Calculated properties

r2SCAN+rVV10 run on substrate-free HfO2 film 5 cation layers thick, cut parallel to the (111) plane of the monoclinic P21/c crystal, with 3 HCl taken up on each face per 49 Å² cell (remark: not checked against measurements; sensitive to the arrangement of H) finished: mean bond length of Cl bound to 1 cation (at the face with the higher vacuum level) = 2.53 Å, mean Bader charge of Cl bound to 1 cation (at the face with the higher vacuum level) = -0.69 e, average metal–chlorine bond distance for Cl bonded to 2 cations on the side with the higher vacuum level = 2.57 angstrom, mean QTAIM charge of Cl coordinated by 2 cations at the surface with the higher vacuum level = -0.65 e, average metal–oxygen bond distance for O bonded to 3 cations on the side with the higher vacuum level = 2.10 angstrom, mean QTAIM charge of O coordinated by 3 cations at the surface with the higher vacuum level = -1.30 e